Computed values

Q: What does r2SCAN on r2SCAN+rVV10 geometries give for 2H-MoTe2 (space group P63/mmc) with Ta replacing 4.17% of the Mo atoms (5.4×10²⁰ cm⁻³) (bulk layered crystal, periodic array of neutral dopants, at the undoped r2SCAN+rVV10 lattice, no spin-orbit coupling) (remark: not checked against measurements)?
A: The free-hole density normalized to the dopant density (p/N_dop) is 1.

Q: What does LAK on r2SCAN geometries give for CdTe (F-43m) with P on 6.25% of the Te sites (9.0×10²⁰ cm⁻³) (periodic array of neutral dopants, at the undoped r2SCAN+rVV10 lattice, no spin-orbit coupling) (remark: not checked against measurements)?
A: The free-hole density normalized to the dopant density (p/N_dop) is 1.

Q: What does r²SCAN give for BP (space group F-43m) doped with 6.7×10²⁰ cm⁻³ Ge occupying 1.56% of the P sublattice (periodic array of neutral dopants, at the undoped r2SCAN lattice, no spin-orbit coupling) (remark: not checked against measurements)?
A: The free-hole density normalized to the dopant density (p/N_dop) is 1.

Q: What does TASK on r2SCAN geometries give for InP:Hg (F-43m, [Hg] = 1.2×10²¹ cm⁻³, 6.25% of the In sublattice) (periodic array of neutral dopants, at the undoped r2SCAN+rVV10 lattice, no spin-orbit coupling) (remark: not checked against measurements)?
A: The free-hole density normalized to the dopant density (p/N_dop) is 1.